DFT results

rev-vdW-DF2//r2SCAN+rVV10 predicts that the reaction Bi(CH3)3(g) → Bi(CH3)2* + CH3* (dissociative adsorption; Bi(CH3)2 goes to the P atom and CH3 to the Ga atom) at two bonded surface atoms (bare Ga and bare P) on bare GaP (110) surface (1.25 nm² supercell) (remark: r2SCAN+rVV10 missed its lab check on barriers) has an activation barrier (from the adsorbed state) of 1.07 eV, a transition-state energy (relative to the separated reactants) of 0.23 eV and a reverse barrier of 1.71 eV.
r2SCAN on HSE06 geometries gives Mg on Al's site next to interstitial Cu in α-Al2O3 (R-3c) (charge +1, spin 1/2, about C1 symmetry, nucleus: Cu with 6 O at 1.94 to 2.09 Å, 1 Mg at 2.20 Å and 1 Al at 2.26 Å, part of the defect and with the most spin) a net spin on the atom (in its Voronoi cell) of 0.632 electrons.
optB88-vdW//rev-vdW-DF2 predicts that Al(CH3)2 adsorbed on Al-terminated RuAl(100) precovered with 1.9 tmm per nm² (1.07 nm² cell, tmm: trimethylenemethane) (remark: the same calculation in rev-vdW-DF2 missed its lab check on clean surfaces) has a formation energy (against Al(s), CH4(g) and H2(g)) of 0.58 eV and a change in adsorption energy from the clean surface (positive if weaker) of -0.12 eV.
rev-vdW-DF2 gives the transformation of surface-bound Ta(NH3)I into surface-bound Ta(NH2)(HI) on the nitrogen-terminated (10-11) face of epsilon-TaN (remark: this method missed its lab check; the path's real top is probably higher; only an estimate, as no saddle converged) an activation barrier from the adsorbed reactant of 1.70 eV.
r2SCAN + one-dimensional multiphonon theory with HSE06 coupling predicts that V_Zn in zinc blende ZnSe (F-43m, cubic) (spin state with total moment 1 μB for defect charge -1 and 0 μB for defect charge -2) (remark: from an extrapolated curve; other routes probably dominate; such values missed their lab check badly, and real capture can be far faster) has a direct multiphonon capture cross-section at 300 K (hole capture at charge -2) of 5.3e-17 cm².
r2SCAN+rVV10 gives the etch step (*N)2(*NH)Si(NH2) + HF(g) + MeOH(g) → (*N)2(*NH)SiF + CH3OH(g) + NH3(g) (HF replacing NH2, with MeOH as the proton's relay) on β-Si3N4(0001) passivated by 6.0 NH2 and 6.0 NH per nm² (1.50 nm² surface cell) (remark: other bonds change too) a zero-point correction to the activation barrier (from the adsorbed state) of 0.07 eV.
HSE06 ΔSCF predicts that an O atom (bonded to 2 Ge at 1.75 to 1.76 Å with an angle of 121°; 2.1 Å from the defect's centre; 0.7 Å into the amorphous GeO2 from the interface) at a Ge dangling bond (backed by two O and one Ge) with added F (charge 0; 1.7 Å into the amorphous GeO2 from the interface) in a stack of model structure 2 for the GeO2-on-Ge(001) system (remark: atoms' shifts narrowly missed their lab check; one small model of the interface) has a core-level O 1s binding-energy shift (relative to the same atom without the defect) of 0.17 eV.
r2SCAN+rVV10 gives HfO2 (polar orthorhombic Pca2₁) doped with Gd on 6.25% of the cation sublattice and charge-balanced by vacancies on 1.56% of O sites (Hf30Gd2O63 SQS (one configuration), (111) film strained biaxially by -2%, collective polarization reversal, o-t-o path) (remark: not checked against measurements) a switching barrier of 61.5 meV per formula unit, an energy of the reversed state relative to the start, with the dopants left in place of 28.5 meV per formula unit, a spontaneous polarization (half the charge switched along c) of 52.1 μC/cm² and a spontaneous polarization (normal to the film) of 31.1 μC/cm².
DFT-r2SCAN predicts that a Zn atom (bonded to 3 O; to 4 O without the defect; 2.68 Å from the defect) at an O vacancy holding two H (charge +2; as one H on metal and a hydroxyl; the missing O was bonded to 4 Zn; nearest metals Zn at 1.9 Å, Zn at 2.0 Å, Zn at 2.4 Å, Zn at 2.7 Å and Zn at 3.5 Å) in amorphous gallium-zinc oxide (1:5 Ga:Zn) (remark: such values missed their lab check; a learned potential made the glass) has a quadrupole coupling C_Q of ⁶⁷Zn of 49.8 MHz and a field-gradient asymmetry η of 0.44.
rev-vdW-DF2 predicts that NH2 adsorbed on Ir(211) precovered with 1.6 hfac per nm² (1.82 nm² cell, hfac: hexafluoroacetylacetonate) has a shortest bond from adsorbate N to surface Ir of 2.08 Å and a N-H bond length within the adsorbate of 1.02 Å.
DFT-HSE06 predicts that S_C-N_C in 4H-SiC (4H polytype, charge 0, spin 1/2, on the hexagonal site of C and the quasi-cubic site of C, about Cs symmetry, nucleus: S with 4 Si at 2.15 to 2.46 Å, part of the defect, 2.33 Å from the atom with the most spin) (remark: probably depends on the cell's size; the isotropic part lacks core polarization) has a principal ³³S hyperfine value (smallest in size) of 33.2 MHz, a principal ³³S hyperfine value (middle in size) of 33.5 MHz and a principal ³³S hyperfine value (largest in size) of 38.5 MHz.
rev-vdW-DF2 predicts that the band of the rock of SiH3 bonded to Si (2 modes per cell) at the reacting site after the step SiH3CH3(g) → SiH3* + CH3* (at the two atoms of one dimer (bare Si and bare Si)) on Si(001)-(2×1) slab with the remaining surface sites passivated by hydrogen (cell area 2.4 nm²) (remark: not checked against measurements; the product may have lower forms) has an infrared intensity (per cell, field normal to the surface) of 0.6 km/mol.
rev-vdW-DF2 gives the reaction CpH* → (Cp)* + H* on Al-terminated Ni2Al3(10-11) (remark: not checked against measurements) a reaction energy (each species adsorbed separately) of -0.13 eV.
DD-r2SCAN predicts that Ni_Zn in sphalerite (ZnS) (spin state with total moment 2 μB for defect charge 0 and 1 μB for defect charge -1) has a transition level above valence band (0/-1) of 2.78 eV and a transition level below conduction band (0/-1) of 1.15 eV. In experiments on ZnS (phase not stated), the defect level above the valence band is 2.46 eV (for Ni, acceptor (-/0), substitutional on cation site) and the defect level above the valence band is 2.48 eV (for Ni, single acceptor (0/-)).
r2SCAN molecular dynamics gives the recoil ejection of HfF2 from the surface of (-111) surface of monoclinic HfO2, originally clean, then F-substituted (O replaced by 2 F, 0.8 per nm²) (outward-normal kick to the whole HfF2 group incl. shared ligands, 5 Hf-O and 3 F-Hf bonds to the surface, Hf 1.23 Å below the highest atom, 1.31 nm² cell, 0 K) (remark: not checked against measurements) an outward kinetic energy left to the HfF2O once it has escaped (estimated after a recoil of 21.24 eV) of 0.82 eV, an outward kinetic energy left to the HfF2O once it has escaped (estimated after a recoil of 22.93 eV) of 2.20 eV and an outward kinetic energy left to the HfF2O once it has escaped (estimated after a recoil of 30.61 eV) of 8.73 eV.
rev-vdW-DF2 gives an ordered monolayer of the sulfonic acid C12H26O3S (R-SO3H → RSO3* + ½ H2, R = dodecyl) on bare Ta(110) (4.35 molecules per nm², 1 per cell) (remark: this kind of calculation missed its lab check; such changes were mostly too negative; its size may be too small, as electrons can leak through the layer) a change in work function on coating of -3.47 eV.
HSE06 ΔSCF on r2SCAN geometries predicts that an O atom (neighbours Ga at 1.81 Å (which has 4 O), Zn at 1.87 Å (3 O), In at 2.08 Å (5 O); 2.71 Å from the defect) at an O vacancy (charge 0; the missing O was bonded to 1 In, 1 Ga and 1 Zn; nearest metals Ga at 1.7 Å, In at 1.8 Å, Zn at 1.9 Å, Ga at 3.7 Å and In at 4.0 Å) in amorphous indium gallium zinc oxide with an atomic ratio of In:Ga:Zn = 1:2:1 (remark: not checked against measurements; a learned potential made the glass) has a core-level O 1s binding-energy shift (relative to its element's mean in the defect-free film) of -0.31 eV.
DFT-r2SCAN gives grain-boundary diffusion of P along the (11-24)[1-100] symmetric tilt boundary of hcp Ru (remark: this method missed its lab check) an energy of the substitutional P above the most stable state of P there of 0.32 eV, an energy of the pair of substitutional P and a vacancy on Ru sites above the most stable state of P there of 1.64 eV and an energy of the P interstitial or interstitialcy above the most stable state of P there of 0.00 eV.
DFT-r2SCAN gives F-doped GaN (P63mc, 1.39% of N sites substituted, 6.1×10²⁰ cm⁻³) (periodic array of neutral dopants, at the undoped r2SCAN lattice, site symmetry m) (remark: not checked against measurements; another form is close in energy, and other methods may prefer it) a mean nearest-neighbor distance of F of 2.200 Å, a shortest nearest-neighbor distance of F of 1.911 Å, a longest nearest-neighbor distance of F of 2.488 Å, a displacement of F from the lattice site of 0.85 Å, a mean nearest-neighbor distance of the replaced atom in the undoped host of 1.948 Å and a mean linear lattice strain if the cell were freed of 0.121 %.
DFT-r2SCAN predicts that an O atom (bonded to 1 In and 3 Zn; 2.68 Å from the defect) at interstitial H (charge -1; as a hydroxyl; nearest metals Zn at 2.5 Å, Zn at 2.6 Å, Zn at 2.6 Å, In at 2.7 Å and In at 2.7 Å) in amorphous indium-zinc oxide (1:2 In:Zn) (remark: such values missed their lab check; a learned potential made the glass; it may ionize in a larger cell; metals trap two of the electrons, and in HSE06 such forms are almost never as stable as charge +1; includes a lasting rearrangement of the glass) has a quadrupole coupling C_Q of ¹⁷O of 2.36 MHz and a field-gradient asymmetry η of 0.61.
r2SCAN+rVV10 predicts that the reaction O-Hf(OiPr)3* → O-HfH(OiPr)2* + Me2C=O (β-hydride elimination; following O-H* + Hf(OiPr)4 → O-Hf(OiPr)3* + iPrOH; the grafted Hf is bonded to one O and one OH of the surface) on OH-terminated α-cristobalite SiO2(101) with 4.9 OH nm⁻² as single silanols (1.63 nm² supercell) has a highest occupied level of the slab (before the step, relative to vacuum) of -6.50 eV, a lowest unoccupied level of the slab (before the step, relative to vacuum) of -1.33 eV and a change in the cell's outward dipole (at the transition state, from the surface before the step) of 0.39 e Å.
r2SCAN+rVV10 predicts that one Ar atom in glassy ZrSiO4 (at one cell's bottleneck, in a ring of 2 Zr, 3 Si and 5 O atoms, centred 1.68 Å from the nearest atom of the undisturbed glass, closest contact Ar to O 2.59 Å, at the transition state) (remark: a learned potential made the glass; bonds of the glass change) has a harmonic wavenumber of the guest with the glass held still (highest mode) of 280 cm-1 and a harmonic wavenumber of the guest with the glass held still (2nd highest mode) of 210 cm-1.
DFT-r2SCAN gives bromine trapped by the cobalt vacancy in CoSi (P213, cubic) (Br with 7 Si and 6 Co neighbors) (remark: not checked against measurements; the small cell strains the interstitial, raising its energy) a binding energy of interstitial Br to the vacancy (positive if they attract, without zero-point energy) of 4.11 eV and a binding energy of interstitial Br to the vacancy (positive if they attract, with zero-point energy) of 4.13 eV.
rev-vdW-DF2 predicts that H loss from adsorbed CH3OH to give CH3O* and H* on Rh(111) after preadsorption of 1.9 C5H5 per nm² (surface cell area 1.57 nm²) (remark: not checked against measurements) has a reaction energy (each species adsorbed separately) of -0.12 eV.
ωB97M-V/C-PCM//B3LYP-D4 gives the reaction of Ge(OH)3-OH with OH⁻ in water that cleaves its Ge-O bond (3 added explicit waters, c(etchant) = 1 mol/L, along the associative path) (remark: this method missed its lab check) a Gibbs energy of the reactant complex relative to the separated reactants (25 °C) of -12.1 kJ/mol, a Gibbs energy of the first transition state relative to the separated reactants (Ge-O forms and H transfer, 25 °C) of 12.6 kJ/mol, a Gibbs energy of the intermediate relative to the separated reactants (adduct, 25 °C) of -22.1 kJ/mol, a Gibbs energy of the second transition state relative to the separated reactants (Ge-O breaks and 2 H transfers, 25 °C) of 15.3 kJ/mol and a Gibbs energy of the product complex relative to the separated reactants (25 °C) of -11.8 kJ/mol.
rev-vdW-DF2 predicts that the band of the skeletal bend at CH bonded to two C and two Mo (the lower in wavenumber of 2 such; 2 modes per cell) at the reacting site before the step C5H5* + H* → CpH (earlier: CpH dissociates at a bond to H) on bare Mo(110) surface (cell area 1.1 nm²) (remark: such values missed their lab check in r2SCAN+rVV10) has a harmonic wavenumber (intensity-weighted mean) of 547 cm-1.
PBE0-D3(BJ) on r2SCAN+rVV10 geometries gives the reaction Si-C + HCl → Si-Cl + H-C of one molecule with one Si-C bond in a-SiCN:H with 21 at.% H (modeled as Si46N32C26H28) (for a single site chosen for its low-energy transition state, bond length 1.94 Å, the Si under attack bound to 2 N and 2 C and the departing C to 4 Si, Si–C–Si angles to the bond 85°, 91° and 134°) (remark: barely checked against measurements; the glass is a bond-switching model; this glass's gap and easiest reactions may be those of defects; probably about 0.2 eV too low, to judge by coupled cluster on molecules; the highest of 2 saddles; a higher saddle may lie on the way) a transition-state energy (relative to the free gas and the empty glass) of 0.71 eV and an activation barrier (from the molecule's lowest state beside the bond) of 1.31 eV.
r2SCAN+rVV10 gives a 3-atom Mn cluster on the bare TiC(100) surface (unreacted with the surface) (remark: this method missed its lab check) an energy of the heaped or upright form less the flat-lying form of 1.01 eV.
ωB97M-V//ωB97X-D3(BJ) predicts that the gas-phase ligand exchange Ta((CH3)3CN)(N(CH3)2)3 + BCl3 → Ta((CH3)3CN)(N(CH3)2)2Cl + BCl2N(CH3)2 has a Eckart tunneling factor at the highest transition state (100 °C) of 1, a Eckart tunneling factor at the highest transition state (200 °C) of 1, a Eckart tunneling factor at the highest transition state (300 °C) of 1 and a Eckart tunneling factor at the highest transition state (400 °C) of 1.
harmonic transition-state theory on rev-vdW-DF2 predicts that Ti(CH3)Cl3* → Ti(CH3)Cl2* + Cl* on Si-terminated C54-TiSi2(111) with preadsorbed N(CH3)2 at 3.7 nm⁻² (surface cell area 1.36 nm²) (remark: this method missed its lab check on clean surfaces' barriers; the barrier may be far too high, as the path may not begin at the reactant's lowest pose; the saddle has no imaginary mode on a rigid slab; the surface itself rearranges; the layer rearranges into a higher form than its reference, and a lower one may exist; may be too fast, as any rise to the separated fragments isn't counted) has a log10 of the forward rate constant in s⁻¹ (200 °C) of -3.5, a log10 of the forward rate constant in s⁻¹ (300 °C) of -1.0, a log10 of the forward rate constant in s⁻¹ (400 °C) of 0.7 and a log10 of the reaction probability per collision from the gas (300 °C, if the layer doesn't block it) of -12.6.
harmonic transition-state theory on optB88-vdW//rev-vdW-DF2 predicts that the reaction AlH(CH3)2* → Al(CH3)2* + H* on Al/Ni-terminated NiAl(110) with 2.4 dmap (1-dimethylamino-2-propoxide) per nm² preadsorbed (1.64 nm² cell, dmap: 1-dimethylamino-2-propoxide) (remark: the same calculation in rev-vdW-DF2 missed its lab check on clean surfaces' barriers; the layer has a lower arrangement that the search missed; any barrier to entering the layer is left out; only an estimate, as no saddle converged) has a log10 of the reaction probability per collision from the gas (300 °C, if the layer doesn't block it) of 0.0.
RPBE on r2SCAN geometries predicts that In on Ta's site in Ta2AlC (P63/mmc) (remark: not checked against measurements) has a solution energy (against bulk In and bulk Ta) of 3.57 eV.